Relaxed structures from a DFT study of an As dangling bond (backed by one As, one Ga and one In) near the interface of Al2O3 on As-terminated In0.5Ga0.5As(001)

They can include metastable forms and reference structures, such as a clean host or a free molecule. Learned potentials proposed many of the starting structures, and made any amorphous part.

A reaction's end (Al58As56Ga24H7In24NO81), relaxed in r2SCAN:
251
Lattice="11.849 0 0 0 11.7451 0 -0.5169 -0.4714 31.2563" pbc="T T T"
As 0.923 0.738 0.218
As 7.947 2.073 0.234
As 4.138 4.715 0.209
As 8.114 7.739 0.257
As 10.651 4.848 0.406
H 5.244 5.742 0.399
As 0.674 6.512 0.497
As 3.47 9.364 0.641
As 9.597 9.7 0.636
In 11.804 2.763 1.554
In 5.795 8.726 1.551
Ga 2.649 11.482 1.597
Ga 8.521 0.012 1.734
In 5.723 2.952 1.673
Ga 2.624 5.723 1.901
Ga 9.004 5.948 1.861
In 11.691 8.621 1.88
As 4.106 1.318 3.003
As 10.082 1.396 3.099
As 7.387 4.425 3.105
As 4.184 7.202 3.178
As 7.251 10.185 3.202
As 1.416 4.123 3.292
As 1.394 10.147 3.296
As 10.135 7.299 3.511
In 5.654 -0.068 4.629
Ga 8.69 2.842 4.563
Ga 2.85 2.735 4.665
In 5.717 5.729 4.68
Ga 2.806 8.654 4.663
In 11.587 11.635 4.656
In 11.719 5.655 4.766
Ga 8.65 8.767 4.757
As 1.421 1.308 6.115
As 7.32 1.378 6.066
As 10.019 4.243 6.147
As 7.283 7.243 6.149
As 4.122 10.168 6.131
As 4.17 4.217 6.151
As 1.451 7.203 6.153
As 10.036 10.199 6.189
Ga 8.667 -0.069 7.582
In 5.765 2.786 7.632
In 11.675 2.793 7.579
Ga 2.795 5.719 7.577
Ga 8.67 5.768 7.583
In 5.711 8.716 7.628
In 11.662 8.677 7.598
Ga 2.757 11.602 7.609
As 10.056 1.35 9.047
As 1.411 4.289 9.04
As 4.138 1.321 9.082
As 7.325 4.312 9.08
As 4.12 7.195 9.05
As 10.036 7.224 9.063
As 1.398 10.149 9.085
As 7.327 10.2 9.06
In 11.648 -0.106 10.534
Ga 2.775 2.829 10.501
Ga 8.721 2.84 10.492
In 11.631 5.728 10.507
Ga 2.752 8.636 10.517
Ga 8.68 8.729 10.525
In 5.751 -0.118 10.577
In 5.689 5.753 10.553
As 1.375 1.429 11.966
As 7.366 1.422 11.985
As 10.091 4.227 12.005
As 4.114 4.258 12.038
As 1.355 7.186 11.986
As 7.289 7.248 11.976
As 4.159 10.074 11.956
As 10.061 10.185 12.011
Ga 2.788 -0.112 13.255
Ga 8.672 5.733 13.333
Ga 8.758 0.005 13.452
In 5.779 2.838 13.519
Ga 2.662 5.687 13.464
In -0.214 8.671 13.47
In -0.163 2.838 13.598
In 5.722 8.665 13.553
As 1.373 10.325 14.742
As 4.117 1.272 14.773
As 9.929 7.168 14.829
As 7.366 10.31 14.833
As 3.996 7.126 14.912
As 7.397 4.373 14.972
As 10.126 1.372 15.115
As 1.384 4.294 15.166
Ga 8.71 8.816 16.236
Ga 2.829 8.99 16.163
In 5.638 -0.144 16.352
Ga 2.775 2.516 16.436
In 5.64 5.66 16.43
Ga 8.733 2.93 16.49
In 11.463 5.834 16.469
In -0.094 -0.161 16.605
H 2.852 6.602 17.383
As 0.596 8.125 17.409
As 6.544 7.974 17.486
H 8.441 0.327 17.739
As 4.635 3.457 17.73
As 2.123 0.575 17.814
As 7.339 1.369 17.788
As 4.623 9.649 17.799
As 10.5 9.567 17.831
As 10.035 4.512 18.268
N 3.152 6.547 18.36
H 4.097 6.942 18.358
H 2.585 7.23 18.865
H 0.836 7.86 18.891
Al 3.161 4.697 19.011
O 9.622 -0.23 19.743
O 1.517 4.679 19.747
O 6.903 5.928 19.832
O -0.002 1.953 19.941
Al -0.055 3.742 19.865
Al 6.934 7.88 19.896
Al 8.659 5.729 19.983
Al 1.557 1.035 20.144
O 4.615 0.435 20.248
Al 7.443 1.78 20.242
O 6.935 9.662 20.156
O 8.788 7.514 20.393
Al 10.407 1.068 20.504
O 9.132 2.354 20.502
Al 8.348 10.69 20.513
O 3.903 5.189 20.607
Al 4.421 2.052 20.713
O 6.075 2.854 20.691
Al 5.661 10.895 20.665
O 2.635 2.267 20.936
Al 5.54 5.775 20.933
O 7.168 0.19 21.004
O 5.482 7.551 21.093
O 1.026 -0.211 21.227
Al 2.192 5.749 21.169
O 2.661 7.479 21.426
O 11.175 3.848 21.573
O 8.769 4.979 21.611
O 0.444 6.327 21.644
Al 9.836 8.25 21.681
O -0.308 8.836 21.872
O 9.138 9.881 21.877
Al 9.349 3.33 21.998
Al 4.155 8.336 22.023
O 4.731 10.071 22.009
O 10.455 0.767 22.296
O 6.278 5.146 22.443
Al 1.095 7.81 22.408
Al 0.631 10.354 22.38
O 4.443 2.682 22.519
Al 6.165 3.336 22.459
O 7.789 2.555 22.614
O 1.993 4.643 22.554
Al 2.657 3.011 22.654
Al 0.2 4.927 22.662
Al 7.947 5.902 22.945
O 9.287 7.172 23.002
O 1.935 9.371 23.034
Al 9.724 10.879 23.213
Al 11.353 1.82 23.409
O 1.187 2.341 23.392
Al 4.796 10.987 23.591
O 10.086 3.031 23.672
O 4.122 7.72 23.72
O 5.889 0.743 23.76
O 11.406 10.757 23.816
O 8.46 0.034 24.011
Al 7.465 1.501 24.012
O 3.525 0.513 24.113
O 1.263 7.266 24.11
O 7.101 7.072 24.246
O 6.149 3.135 24.324
O -0.397 5.159 24.335
Al 4.628 1.951 24.426
O 8.318 4.863 24.402
O 6.136 10.005 24.373
O 9.058 9.45 24.532
O 3.209 3.246 24.643
Al 8.811 7.73 24.64
Al 2.591 8.552 24.573
Al 5.404 7.173 24.794
O 3.765 9.963 24.847
Al 9.956 4.311 24.917
Al 7.715 10.46 24.968
O -0.15 1.424 25.126
Al 6.686 4.618 25.114
Al 1.511 2.388 25.241
O 5.121 5.463 25.258
Al 0.846 6.036 25.341
Al -0.158 -0.304 25.425
Al 3.012 -0.306 25.668
O 7.928 1.668 25.803
Al 3.607 4.581 25.794
O 1.344 10.723 25.925
O 2.509 5.89 25.956
O 9.587 6.956 25.958
Al 5.32 9.839 25.993
O 2.437 1.279 26.3
O 4.95 1.95 26.262
O 0.983 3.706 26.253
O 5.329 8.08 26.323
O 2.25 8.429 26.332
O 10.272 -0.043 26.493
O 9.869 3.46 26.454
Al 9.581 1.647 26.571
O 7.108 10.25 26.603
Al 6.573 2.312 26.754
O 6.822 4.08 26.759
O 0.319 6.678 26.917
O 4.408 11.098 26.879
Al 10.612 7.517 27.242
O 11.16 9.214 27.28
Al 1.147 9.54 27.347
Al 3.511 2.02 27.53
O 3.522 3.839 27.454
Al 2.166 6.968 27.485
Al 1.112 3.65 27.994
Al 10.618 10.78 28.008
Al 5.219 7.606 28.058
Al 9.701 3.687 28.296
O 3.848 6.515 28.267
Al 7.686 10.007 28.27
O 9.406 1.905 28.353
O 6.916 2.009 28.423
Al 6.765 4.824 28.355
O 6.6 6.561 28.428
O 8.395 8.451 28.379
O 0.462 11.114 28.37
O 1.855 2.122 28.623
Al 4.752 11.207 28.644
O 11.358 4.089 28.696
O 1.696 5.277 28.715
O 1.78 8.429 28.669
O 8.473 4.89 28.767
O 10.346 6.741 28.835
O 4.711 9.147 28.788
O 9.052 11.087 28.755
O 4.459 1.323 28.9
Al 3.63 4.873 28.976
O 6.545 11.166 29.017
Al 8.444 6.843 29.093
Al 8.022 0.798 29.199
O 5.432 4.078 29.225
O 2.973 11.025 29.18
Al 1.55 0.448 29.341
Al -0.079 5.72 29.352
Al 3.065 9.264 29.587
Al 5.683 2.333 29.692
H 9.508 9.422 30.465

A reaction's end (Al58As56Ga24H7In24NO81), relaxed in r2SCAN:
251
Lattice="11.849 0 0 0 11.7451 0 -0.5169 -0.4714 31.2563" pbc="T T T"
As 0.921 0.756 0.224
As 7.942 2.09 0.241
As 4.137 4.719 0.213
As 8.111 7.744 0.253
As 10.643 4.851 0.388
H 5.241 5.747 0.409
As 0.664 6.514 0.471
As 9.589 9.709 0.634
As 3.464 9.377 0.652
In 5.794 8.731 1.54
In 11.795 2.776 1.55
Ga 2.645 11.497 1.598
Ga 8.514 0.02 1.728
In 5.716 2.959 1.67
Ga 9.001 5.953 1.849
Ga 2.61 5.731 1.888
In 11.69 8.622 1.86
As 4.101 1.327 3.005
As 10.073 1.406 3.095
As 7.38 4.432 3.101
As 4.172 7.209 3.168
As 7.243 10.192 3.198
As 1.406 4.134 3.288
As 1.383 10.152 3.287
As 10.131 7.306 3.499
In 5.645 -0.065 4.623
Ga 8.679 2.848 4.556
In 11.576 11.639 4.644
Ga 2.838 2.743 4.657
In 5.704 5.735 4.668
Ga 2.794 8.659 4.652
Ga 8.641 8.77 4.743
In 11.705 5.662 4.758
As 1.409 1.313 6.108
As 7.309 1.382 6.06
As 4.157 4.224 6.144
As 10.006 4.248 6.141
As 1.438 7.207 6.145
As 7.271 7.246 6.14
As 4.109 10.172 6.124
As 10.026 10.202 6.177
Ga 8.657 -0.068 7.566
In 5.75 2.791 7.619
In 11.66 2.796 7.569
Ga 2.777 5.721 7.564
Ga 8.652 5.769 7.574
In 5.696 8.718 7.616
In 11.647 8.68 7.585
Ga 2.745 11.607 7.6
As 10.042 1.35 9.037
As 1.393 4.293 9.035
As 4.101 7.194 9.036
As 7.317 10.202 9.044
As 4.125 1.328 9.075
As 7.306 4.311 9.075
As 10.018 7.227 9.052
As 1.382 10.151 9.073
In 11.636 -0.101 10.52
Ga 2.759 2.834 10.493
Ga 8.703 2.833 10.48
In 5.662 5.749 10.538
In 11.605 5.73 10.497
Ga 2.733 8.635 10.498
Ga 8.655 8.723 10.511
In 5.753 -0.104 10.555
As 4.165 10.073 11.913
As 1.362 1.427 11.96
As 7.352 1.427 11.992
As 10.059 4.227 11.991
As 4.093 4.258 12.035
As 1.33 7.192 11.978
As 7.26 7.243 11.962
As 10.041 10.187 11.993
Ga 2.804 -0.124 13.212
Ga 8.607 5.698 13.322
Ga 8.75 -0.007 13.442
In 5.765 2.85 13.527
Ga 2.628 5.684 13.452
In 5.688 8.659 13.535
In 11.602 8.677 13.457
In -0.188 2.848 13.578
As 1.391 10.325 14.704
As 4.109 1.257 14.753
As 9.891 7.127 14.789
As 7.331 10.323 14.829
As 3.951 7.137 14.897
As 7.321 4.41 15.003
As 10.083 1.401 15.112
As 1.352 4.296 15.153
Ga 8.495 8.66 16.182
Ga 2.861 8.98 16.163
In 5.618 -0.13 16.377
Ga 2.791 2.545 16.4
In 0.05 0.031 16.525
Ga 8.671 2.957 16.505
In 5.494 5.682 16.468
In 11.407 5.795 16.475
As 0.507 8.204 17.161
As 10.583 9.604 17.434
As 6.484 7.935 17.52
As 4.611 3.497 17.693
H 8.442 0.335 17.761
As 2.206 0.592 17.839
As 7.327 1.363 17.821
As 4.62 9.631 17.796
As 10.009 4.456 18.265
H 1.686 6.687 18.487
H 3.149 7.284 18.906
Al 3.089 4.696 18.984
N 2.526 6.49 19.018
O 1.477 4.378 19.719
O 9.681 11.345 19.731
Al -0.082 3.605 19.848
O 6.931 5.926 19.835
H 1.991 9.056 19.802
H 1.824 9.78 19.78
O -0.026 1.827 19.924
Al 6.942 7.845 19.932
Al 8.683 5.717 19.985
O 4.661 0.407 20.248
Al 1.568 1 20.184
O 6.936 9.626 20.166
Al 7.442 1.752 20.298
O 8.832 7.508 20.378
Al 10.405 0.942 20.502
O 9.157 2.261 20.491
Al 8.361 10.626 20.54
O 3.96 5.075 20.573
Al 4.434 2.014 20.745
O 6.069 2.83 20.684
Al 5.684 10.866 20.708
O 2.665 2.205 20.943
Al 5.537 5.737 20.912
Al 2.185 5.888 20.918
O 7.205 0.145 21.023
O 5.509 7.519 21.122
O 1.056 -0.226 21.298
O 0.422 6.371 21.548
O 11.174 3.798 21.554
O 8.79 4.944 21.597
O 2.713 7.488 21.591
Al 9.871 8.217 21.705
O -0.298 8.827 21.922
O 9.132 9.833 21.916
Al 9.369 3.284 21.974
O 4.75 10.051 22.04
Al 4.208 8.301 22.091
O 10.477 0.7 22.293
O 2.029 4.732 22.4
O 6.305 5.133 22.431
Al 0.633 10.332 22.441
O 4.449 2.688 22.526
Al 6.169 3.336 22.453
Al 1.119 7.778 22.46
O 7.78 2.516 22.564
Al 2.666 3.112 22.565
Al 0.255 4.943 22.562
Al 7.966 5.867 22.94
O 9.283 7.147 23.007
O 1.906 9.361 23.135
Al 9.725 10.839 23.25
O 1.201 2.452 23.332
Al 11.4 1.812 23.352
Al 4.788 10.982 23.615
O 10.069 2.95 23.651
O 5.883 0.742 23.752
O 4.166 7.732 23.796
O 11.396 10.728 23.867
O 8.455 0.019 24.016
Al 7.465 1.492 24
O 3.522 0.517 24.119
O 1.273 7.195 24.148
O 6.178 3.131 24.315
O -0.376 5.108 24.26
O 7.119 7.028 24.283
Al 4.617 1.965 24.403
O 8.353 4.827 24.385
O 6.131 10.001 24.394
O 3.224 3.292 24.63
Al 8.815 7.709 24.649
Al 2.599 8.519 24.607
O 9.043 9.433 24.557
Al 9.994 4.254 24.863
Al 5.436 7.168 24.852
O 3.765 9.972 24.882
Al 7.706 10.455 24.983
O -0.044 1.422 25.054
Al 6.723 4.616 25.11
Al 1.546 2.438 25.182
O 5.159 5.455 25.29
Al -0.123 -0.273 25.431
Al 0.877 5.907 25.357
Al 3.01 -0.285 25.679
O 7.913 1.655 25.803
Al 3.644 4.592 25.806
O 2.56 5.909 25.981
O 9.591 6.951 25.97
Al 5.309 9.852 26.014
O 1.357 10.751 25.975
O 1.001 3.79 26.195
O 2.441 1.325 26.278
O 4.942 1.978 26.25
O 9.894 3.438 26.428
O 5.351 8.095 26.365
O 2.247 8.441 26.359
O 10.31 0.012 26.496
Al 9.542 1.652 26.59
O 7.097 10.284 26.62
Al 6.565 2.315 26.746
O 6.854 4.076 26.759
O 0.337 6.635 26.922
O 4.406 11.126 26.899
Al 10.648 7.509 27.217
O 11.16 9.218 27.271
Al 1.146 9.551 27.365
Al 3.51 2.028 27.522
O 3.512 3.844 27.465
Al 2.18 6.977 27.485
Al 1.13 3.674 27.958
Al 10.612 10.787 27.997
Al 5.231 7.621 28.093
Al 9.711 3.707 28.272
O 3.858 6.533 28.299
Al 7.668 10.032 28.283
O 9.383 1.935 28.363
O 6.896 2.008 28.418
Al 6.777 4.827 28.351
O 6.607 6.561 28.438
O 8.358 8.477 28.41
O 0.446 11.109 28.4
O 1.831 2.13 28.599
O 11.37 4.113 28.656
O 1.712 5.28 28.72
O 1.769 8.429 28.688
O 9.044 11.113 28.735
Al 4.742 11.221 28.662
O 8.488 4.905 28.755
O 10.349 6.767 28.823
O 4.705 9.164 28.812
O 4.441 1.339 28.908
Al 3.634 4.885 28.983
O 6.534 11.184 29.045
Al 8.449 6.857 29.078
Al 8.011 0.817 29.203
O 5.437 4.089 29.223
O 2.959 11.036 29.19
Al 1.536 0.462 29.339
Al -0.064 5.744 29.309
Al 3.054 9.274 29.597
Al 5.673 2.345 29.689
H 9.487 9.438 30.46

A reaction's end (Al58As56Ga24H7In24NO81), relaxed in r2SCAN:
251
Lattice="11.849 0 0 0 11.7451 0 -0.5169 -0.4714 31.2563" pbc="T T T"
As 0.927 0.738 0.223
As 7.944 2.076 0.245
As 4.134 4.707 0.203
As 8.118 7.742 0.258
As 10.65 4.838 0.401
H 5.243 5.73 0.397
As 0.672 6.505 0.499
As 3.469 9.356 0.639
As 9.603 9.702 0.639
In 11.803 2.758 1.563
In 5.793 8.721 1.558
Ga 2.648 11.472 1.604
Ga 8.524 0.006 1.746
In 5.72 2.942 1.688
Ga 2.624 5.714 1.904
Ga 9.005 5.94 1.858
In 11.692 8.613 1.889
As 4.106 1.305 3.011
As 10.086 1.387 3.108
As 7.388 4.419 3.111
As 4.188 7.19 3.181
As 7.256 10.174 3.207
As 1.419 4.114 3.296
As 1.397 10.136 3.305
As 10.136 7.285 3.513
Ga 8.692 2.832 4.574
In 5.659 11.666 4.638
Ga 2.85 2.724 4.674
In 5.718 5.719 4.693
Ga 2.812 8.64 4.672
In 11.59 11.623 4.67
In 11.721 5.643 4.774
Ga 8.654 8.753 4.766
As 1.426 1.296 6.125
As 7.326 1.363 6.073
As 4.132 10.152 6.138
As 4.172 4.202 6.161
As 10.025 4.228 6.155
As 1.458 7.184 6.159
As 7.289 7.23 6.16
As 10.042 10.181 6.2
Ga 8.672 -0.086 7.595
In 5.768 2.77 7.642
In 11.679 2.778 7.596
Ga 2.795 5.701 7.595
Ga 8.676 5.752 7.595
In 5.722 8.705 7.644
In 11.672 8.655 7.609
Ga 2.766 11.587 7.617
As 4.148 1.299 9.092
As 10.062 1.331 9.059
As 1.413 4.268 9.063
As 7.331 4.292 9.087
As 4.128 7.179 9.056
As 10.048 7.201 9.075
As 1.413 10.128 9.087
As 7.338 10.186 9.081
In 11.656 -0.138 10.535
Ga 2.781 2.798 10.519
Ga 8.723 2.82 10.506
In 11.629 5.704 10.54
Ga 2.772 8.626 10.529
Ga 8.699 8.708 10.543
In 5.759 -0.131 10.602
In 5.695 5.733 10.558
As 1.389 1.371 11.974
As 7.373 1.409 12.011
As 4.126 4.235 12.04
As 10.077 4.201 12.032
As 1.367 7.182 11.987
As 7.298 7.226 11.976
As 4.181 10.053 11.984
As 10.083 10.162 12.032
Ga 2.8 -0.153 13.301
Ga 2.678 5.681 13.447
Ga 8.642 5.705 13.365
Ga 8.773 -0.015 13.467
In 5.792 2.836 13.548
In -0.177 8.663 13.504
In -0.168 2.77 13.581
In 5.765 8.646 13.577
As 4.118 1.271 14.792
As 9.942 7.145 14.818
As 1.449 10.248 14.825
As 4.033 7.103 14.901
As 7.419 10.284 14.872
As 7.329 4.412 15.036
As 10.143 1.321 15.146
As 1.38 4.265 15.08
In 5.619 -0.191 16.342
Ga 2.878 8.828 16.251
Ga 8.792 8.784 16.283
Ga 2.752 2.595 16.396
Ga 8.704 2.916 16.448
In 11.47 5.745 16.395
In -0.052 -0.237 16.638
In 5.544 5.725 16.559
As 0.734 7.895 17.389
As 6.632 7.966 17.493
H 8.409 0.32 17.739
As 4.562 3.543 17.736
As 2.126 0.682 17.785
As 7.309 1.366 17.754
As 4.727 9.574 17.826
As 10.665 9.424 17.889
As 9.979 4.512 18.229
H 1 7.461 18.82
Al 3.009 3.964 19.427
H 2.543 8.896 19.446
N 2.067 9.775 19.58
O 9.628 -0.244 19.737
O 1.408 4.677 19.756
O 6.884 5.902 19.817
Al -0.175 3.775 19.852
Al 6.931 7.848 19.899
H 1.123 9.584 19.891
O -0.027 1.987 19.971
Al 8.64 5.716 19.966
Al 1.55 1.107 20.099
Al 7.454 1.759 20.178
O 6.952 9.619 20.186
O 4.507 0.345 20.347
H 2.556 10.302 20.292
O 8.784 7.491 20.398
Al 10.387 1.067 20.502
O 9.119 2.347 20.517
Al 8.345 10.675 20.507
O 3.825 5.165 20.561
Al 5.643 10.826 20.627
O 2.743 2.52 20.664
O 6.085 2.797 20.71
Al 4.488 1.964 20.779
O 7.136 0.176 20.936
Al 5.481 5.749 20.868
Al 2.137 5.838 21.056
O 5.467 7.518 21.082
O 1.134 -0.016 21.373
O 2.663 7.495 21.456
O 11.135 3.897 21.578
O 8.736 4.97 21.6
O 0.391 6.415 21.601
Al 9.856 8.255 21.66
O -0.293 8.924 21.848
O 9.133 9.88 21.878
Al 9.334 3.336 22.015
Al 4.172 8.308 22.032
O 4.746 10.033 22.019
O 10.476 0.752 22.283
O 6.239 5.137 22.403
Al 1.095 7.873 22.397
Al 0.661 10.44 22.407
O 4.41 2.663 22.509
Al 6.177 3.337 22.463
O 1.976 4.77 22.51
O 7.795 2.563 22.648
Al 0.175 5.01 22.626
Al 2.707 3.206 22.747
Al 7.926 5.91 22.919
O 9.297 7.171 22.987
O 1.942 9.418 23.045
Al 9.733 10.865 23.218
Al 11.411 1.843 23.341
O 1.235 2.431 23.317
Al 4.799 10.983 23.583
O 5.892 0.753 23.742
O 10.108 3.014 23.67
O 4.118 7.726 23.737
O 11.405 10.749 23.834
O 8.47 0.031 24.016
Al 7.473 1.49 24.017
O 3.535 0.519 24.117
O 1.24 7.313 24.096
O 7.099 7.074 24.223
O 6.116 3.156 24.314
O 11.443 5.186 24.316
Al 4.635 1.948 24.434
O 8.315 4.863 24.383
O 6.14 10.015 24.375
O 9.062 9.447 24.528
O 3.224 3.305 24.618
Al 8.819 7.725 24.622
Al 2.591 8.575 24.573
Al 5.41 7.189 24.798
Al 9.962 4.303 24.901
O 3.774 9.975 24.856
O -0.041 1.409 25.028
Al 7.721 10.454 24.967
Al 6.687 4.625 25.113
Al 1.522 2.399 25.213
O 5.128 5.484 25.274
Al 0.827 6.083 25.321
Al -0.133 -0.279 25.417
Al 3.023 -0.291 25.674
O 7.899 1.669 25.811
Al 3.61 4.619 25.809
O 2.488 5.907 25.939
O 1.359 10.742 25.937
O 9.576 6.969 25.959
Al 5.326 9.855 25.997
O 0.981 3.701 26.237
O 2.457 1.308 26.282
O 4.942 1.972 26.261
O 5.342 8.097 26.325
O 2.249 8.442 26.331
O 9.862 3.459 26.448
O 10.312 0.034 26.492
Al 9.53 1.668 26.603
O 7.116 10.264 26.603
Al 6.557 2.325 26.771
O 6.826 4.088 26.759
O 0.307 6.709 26.903
O 4.419 11.118 26.883
Al 10.597 7.545 27.242
O 11.151 9.246 27.267
Al 1.145 9.555 27.347
Al 3.502 2.037 27.538
O 3.515 3.857 27.451
Al 2.153 6.981 27.481
Al 1.107 3.662 27.977
Al 10.626 10.816 28
Al 5.215 7.62 28.057
Al 9.697 3.708 28.304
O 3.843 6.526 28.252
Al 7.692 10.018 28.268
O 9.382 1.933 28.373
O 6.9 2.017 28.435
Al 6.763 4.845 28.353
O 6.597 6.58 28.428
O 8.408 8.463 28.373
O 0.468 11.129 28.374
O 1.853 2.134 28.615
O 11.358 4.105 28.684
O 1.688 5.296 28.7
O 1.774 8.442 28.668
O 9.051 11.113 28.732
Al 4.752 11.218 28.65
O 8.471 4.912 28.763
O 10.349 6.757 28.835
O 4.705 9.159 28.786
O 4.454 1.339 28.903
Al 3.624 4.89 28.978
O 6.546 11.17 29.02
Al 8.447 6.859 29.099
Al 8.004 0.806 29.216
O 5.428 4.096 29.218
O 2.974 11.037 29.183
Al 1.553 0.461 29.35
Al -0.081 5.732 29.354
Al 3.06 9.274 29.589
Al 5.669 2.354 29.708
H 9.518 9.428 30.468
